DFT results

crystal & system & theory & remark & result \\
\hline
hydroxylated α-cristobalite SiO$_{2}$(101) with 4.9 single silanols per nm² & reaction O-Cu(acac)* + HCOOH → O-Cu(O2CH)* + Hacac (co-reactant's ligand exchange; following O-H* + Cu(acac)2 → O-Cu(acac)* + Hacac; the grafted Cu is bonded to one O of the surface), 1.63 nm² cell & transition-state theory on HSE06-D3(BJ)//r2SCAN+rVV10 & r2SCAN+rVV10 missed its lab check on barriers; a higher saddle may lie on the way; the products lie above the transition state & log10(k/s⁻¹) from the adsorbed state at 100 °C -0.3; log10(k/s⁻¹) from the adsorbed state at 200 °C 2.6; log10(k/s⁻¹) from the adsorbed state at 300 °C 4.4; log10(k/s⁻¹) from the adsorbed state at 400 °C 5.8 \\
β-Si$_{3}$N$_{4}$(0001) terminated with 6.0 NH$_{2}$ and 6.0 NH groups per nm² & reaction N-H* + GeH4 → N-GeH3* + H2 (first ligand exchange), 1.50 nm² cell & transition-state theory on r2SCAN+rVV10 & this method missed its lab check on barriers & log10(k/s⁻¹) from the adsorbed state at 300 °C -4.4; log10(k/s⁻¹) from the adsorbed state at 400 °C -2.1 \\
otherwise clean germanium(001)-2×1, strained by −1.5% in-plane & reaction SiH2Cl* → SiH2* + Cl* (decomposition of an adsorbed fragment; the group's Cl moves to a surface Ge atom that is three or more bonds from its site, and its Si atom bonds to a surface Ge atom that is two bonds from its site) at the two atoms of one dimer (Ge-SiH2Cl and Ge-Cl), 2.48 nm² cell & transition-state theory on rev-vdW-DF2//r2SCAN+rVV10 & r2SCAN+rVV10 missed its lab check on barriers; a state with two lone dangling bonds may have a lower, spin-polarized form; the reference surface relaxed to a lower form & base-10 logarithm of the barrier-crossing rate constant in s⁻¹ at 300 °C 3.8; base-10 logarithm of the barrier-crossing rate constant in s⁻¹ at 400 °C 5.1; base-10 logarithm of the barrier-crossing rate constant in s⁻¹ at 500 °C 6.1 \\
H-terminated Si(100)-(2×1) with one H per dimer atom & reaction Si-H* + AlH3(NMe3) → Si-AlH2(NMe3)* + H2 (ligand exchange on a hydrogen-ended surface), 1.18 nm² cell & transition-state theory on rev-vdW-DF2//r2SCAN+rVV10 & not checked against measurements & log10(k/s⁻¹) from the adsorbed state at 100 °C -2.3; log10(k/s⁻¹) from the adsorbed state at 200 °C 0.9; log10(k/s⁻¹) from the adsorbed state at 300 °C 3.0; log10(k/s⁻¹) from the adsorbed state at 400 °C 4.5 \\